{"compound": "tetragonal iron hemiboride", "space_group": "I4/mcm, #140", "system": "dilute C incorporated on the B sublattice (C_B)", "method": "r²SCAN", "remark": "with a chemical potential of -0.73 eV for the replaced atom", "solution energy E_sol (elemental solute reference) [eV]": 1.16}